Simulation summary

- monoclinic hafnium(IV) oxide (P2₁/c), Hᵢ center, spin magnetic moments of 1 and 0 μB in charge states 0 and -1, respectively: r²SCAN + one-dimensional multiphonon theory with HSE06 coupling (remark: one charge is never the lowest (negative U); depends on where the coupling is taken; such values missed their lab check badly, and real capture can be far faster) direct multiphonon-emission cross section for conduction-band electron capture at 300 K, q = 0 5.2e-16 cm²